Computed values

Crystal & Symmetry & Case & Functional & Remark & Anisotropic hyperfine constant b of ⁵³Cr (A∥ = a + 2b) [MHz] \\
\hline
BN & F-43m & Cr on B's site, charge -1, spin 2, about Cs symmetry, nucleus: Cr with 4 N at 1.84 to 1.87 Å, part of the defect and with the most spin & r2SCAN on HSE06 geometries & transition-metal guests' couplings missed their lab check; the orbital term is left out, and may be large; in a test radical the isotropic part was over 25% off the all-electron value & 6.47 \\